{"formula": "aqueous conversion of [Cr(C4H3O6)(H2O)3] (octahedral, quartet, ligand bound by 1 alcohol O and 2 carboxyl O, protonated at alcohol O) to [Cr(C4H4O6)(OH)(H2O)3] (octahedral, quartet, ligand bound by 1 alcohol O and 1 carboxyl O, protonated at alcohol O and carboxyl O)", "case": "balanced by liquid water; ligand, in any protonation state: L-tartrate", "xc": "PBE0-D3(BJ)/SMD//B3LYP-D4 with no outer waters", "remark": "not checked against measurements", "standard Gibbs energy change at 25 °C [kJ/mol]": 35.1}